First-principles data

crystal; symmetry; system; theory; result
FePt2Ni9; Cmmm; +3% biaxial strain in the (001) plane; PBE; "density of states N(E) averaged over approximately E_F ± 0.4 eV 1.311 states/eV per atom; spin polarization near the Fermi level -57.43 %; largest single-site spin moment (m_max) 2.922 μB; strain energy per atom 13.03 meV/atom; mean biaxial stress (tension positive) 5.567 GPa"
HfTaFe4; P6_3mc, #186; +1.5% biaxial strain in the (0001) plane, other dimensions held; PBE; "density of states N(E) averaged over approximately E_F ± 0.4 eV 1.072 states/eV per atom; spin polarization near the Fermi level -9.45 %; largest single-site spin moment (m_max) 1.858 μB; mean biaxial stress (tension positive) 5.065 GPa"